BEEF-vdW, on RPBE's structures gives the (101) Ta<sub>4</sub>VGe<sub>3</sub> surface (space group I4/mcm) (slab: large) a N adsorption energy (BEEF-vdW) of -2.40 eV.